DFT results

Task: estimate the HSE06 on r2SCAN geometries result for an O atom (bonded to 4 In at 2.09 to 2.40 Å) in amorphous In-Ga-Zn oxide (In:Ga:Zn = 3:2:1) (defect-free, quenched sample 7) (remark: such values missed their lab check; a learned potential made the glass).
Answer: quadrupole coupling C_Q of ¹⁷O -2.29 MHz